DFT-PBEsol predicts that TiMnPdCd (Pmmm) (-1.5% biaxial strain in the (010) plane) (remark: doubtful) has a cell volume per atom of 14.9 Å³/atom.